Within PET-OMat-S+D3(BJ) (machine-learned potential), tetragonal O₂Zr (shear strain of +3% between the [100] and [001] directions) is found to have an energy relative to the unstrained cell of 0.977 meV/atom and a shear stress of 0.919 GPa.
Al₃NbRhRu₃ (space group Amm2, No. 38) was studied in DFT-PBEsol, where its elastic Debye temperature equals 506.4 K.
Within PET-MAD-S 1.6 (machine-learned potential), SSeZr₄ (space group P6̄m2, No. 187) is found to have a shear modulus (Hill average) of 44.71 GPa, a Young's modulus (Hill average) of 117.4 GPa, an elastic constant C11 of 136.5 GPa, an elastic constant C12 of 68.50 GPa, an elastic constant C13 of 89.14 GPa and an elastic constant C33 of 205.8 GPa.
Within PET-OMAD-S (machine-learned potential), AuIn₃P₄ (space group I4̄2m, No. 121) (remark: doubtful: the cell is unstable against strain in DFT) is found to have a bulk modulus of 70 GPa.
Nb2AsP (space group Pc) was studied in DFT-PBEsol, where its shear modulus (Hill average) equals 106.1 GPa, its Young's modulus (Hill average) equals 268.2 GPa, its Poisson's ratio (Hill average) equals 0.264, its longitudinal speed of sound in a polycrystal equals 6.682 km/s, its transverse speed of sound in a polycrystal equals 3.785 km/s and its elastic Debye temperature equals 493.7 K.
Ag₂GeSiSr (space group Fmm2, No. 42) was studied in DFT-HSE06, where its density of states within about 0.4 eV of the Fermi level equals 0.266 states/eV per atom.
Hf₂S₆Ti (space group P3̄m1, No. 164) ((0001) biaxial strain, ε = +1%) was studied in MACE-MPA-0+D3(BJ) (machine-learned potential) (remark: without LO-TO splitting), where its highest zone-center phonon equals 337 cm-1.
ZrGe (space group Pnma) was studied in DFT-r2SCAN, where its formation energy equals -0.88 eV/atom.
Within DFT-r2SCAN, PtRhTiZn (space group I4̄m2, No. 119) (remark: doubtful) is found to have a Drude plasma energy (in the basal plane) of 2.547 eV.
Within PET-OMat-S (machine-learned potential), CuMo₅ (space group Cmmm, No. 65) is found to have a formation energy of 0.21 eV/atom.
AlLiS₂ (space group I4̄2d, No. 122) was studied in DFT-r2SCAN, where its density equals 2.056 g/cm³, its mean distance to the nearest neighbour equals 2.305 Å, its lattice constant a equals 5.569 Å, its lattice constant c equals 10.21 Å and its mean distance from the Al site to its 4 nearest neighbours equals 2.260 Å.
Pd4Zn2GaSn (space group P4/mmm) was studied in DFT-HSE06, where its density of states within about 0.2 eV of the Fermi level equals 0.307 states/eV per atom.